First-principles data

alpha-aluminum oxide in R-3c, defect pair of Y at the Al position and Zr at the Al position (YAl–ZrAl), charge 0, spin 1/2, about C3 symmetry, nucleus: Y with 6 O at 2.08 to 2.28 Å, part of the defect, 2.86 Å from the atom with the most spin | DFT-HSE06 (remark: hardly checked against measurements for such a metal; the isotropic part lacks core polarization) | isotropic part of the ⁸⁹Y hyperfine tensor: -5.96 MHz | Y-89 axial HFCC b (A∥ = a_iso + 2b): -0.88 MHz
cubic yttria, defect pair of a H interstitial and a H interstitial (H_i–H_i), charge +1, spin 1/2, about C1 symmetry, nucleus: Y with 6 O at 2.28 to 2.30 Å and 1 H at 2.44 Å, 2.44 Å from the atom with the most spin | r2SCAN on HSE06 geometries (remark: this charge is never the stable one; the isotropic part lacks core polarization) | isotropic part of the ⁸⁹Y hyperfine tensor: 8.80 MHz | Y-89 axial HFCC b (A∥ = a_iso + 2b): -0.21 MHz
wurtzite AlN in P63mc, Y on Al's site next to a vacancy of Al, charge -2, spin 1/2, about Cs symmetry, nucleus: Y with 4 N at 2.17 to 2.26 Å, part of the defect, 4.51 Å from the atom with the most spin | PBEsol on HSE06 geometries (remark: the isotropic part lacks core polarization) | isotropic part of the ⁸⁹Y hyperfine tensor: 0.47 MHz | Y-89 axial HFCC b (A∥ = a_iso + 2b): -0.94 MHz
polar orthorhombic hafnia in Pca2_1, defect pair of F at the O position and Y at the Hf position (FO–YHf), charge +1, spin 1/2, on the O site with 3 Hf at a mean 2.10 Å, about C1 symmetry, nucleus: Y with 6 O at 2.19 to 2.36 Å and 1 F at 2.20 Å, part of the defect, 2.36 Å from the atom with the most spin | PBEsol on HSE06 geometries (remark: the electron may be partly the host's own; the isotropic part lacks core polarization) | isotropic part of the ⁸⁹Y hyperfine tensor: 1.37 MHz | Y-89 axial HFCC b (A∥ = a_iso + 2b): -0.52 MHz
hexagonal lanthana in P-3m1, defect pair of Y at the La position and Y at the La position (YLa–YLa), charge +1, spin 1/2, about Cs symmetry, nucleus: Y with 7 O at 2.22 to 2.89 Å, part of the defect, 2.56 Å from the atom with the most spin, mean of 2 alike | PBEsol on HSE06 geometries (remark: the isotropic part lacks core polarization) | isotropic part of the ⁸⁹Y hyperfine tensor: 6.38 MHz | Y-89 axial HFCC b (A∥ = a_iso + 2b): 0.23 MHz